[DFT (PBEsol)] SnZn4Se5 (space group Imm2): volume = 24.6 A^3/atom
[SevenNet-l3i5 (machine-learned potential)] Pb5Se7 (space group C2/m): formation energy from the elements = -0.30 eV atom⁻¹
[SevenNet-l3i5 (machine-learned potential)] MgPt2In (space group I4/mmm), +1.5% biaxial strain in the (001) plane: strain energy Es = 3.032 meV atom⁻¹, average of the two in-plane principal stresses (tension taken as positive) = 1.808 GPa
[hybrid DFT (HSE06)] Au₃Zn (space group P4/mmm, No. 123): density of states N(E) averaged over approximately EF ± 0.2 eV = 0.245 states/eV per atom, mean Fermi speed = 11.93 10⁵ m/s
[HSE06+BSE] Cs2YbCl4 (space group I4/mmm), at 4.5 GPa (remark: doubtful: the result may have an error that comes from the set-up or the analysis): E_opt (first bright exciton) = 2.150 eV
[PET-MAD-S 1.6 (machine-learned potential)] ZnAg3 (space group Pm-3m): lowest Γ-point phonon frequency excluding acoustic modes (imaginary reported as negative) = 99.04 1/cm
[evGW0@r²SCAN] InAl₃P₃Sb (space group Pmm2, No. 25), using the GaAl₃P₃Sb cell parameters: calculated energy gap = 1.56 eV
[DFT (PBEsol)] MgPdCuGa (space group F4̄3m, No. 216): lowest Γ-point phonon frequency excluding acoustic modes (imaginary reported as negative) = 108.2 1/cm